gaseous SiCl3(NEtMe), name: trichloro(ethylmethylamino)silane by G0W0@ωB97X-D3(BJ)//ωB97X-D3(BJ) (remark: not checked against measurements) => ionization energy of occupied level 15, counted from the highest, degenerate levels grouped 20.5 eV, ionization energy of occupied level 16, counted from the highest, degenerate levels grouped 22.3 eV, ionization energy of occupied level 17, counted from the highest, degenerate levels grouped 24.4 eV, ionization energy of occupied level 18, counted from the highest, degenerate levels grouped 25.3 eV, ionization energy of occupied level 19, counted from the highest, degenerate levels grouped 26.2 eV, ionization energy of occupied level 20, counted from the highest, degenerate levels grouped 28.5 eV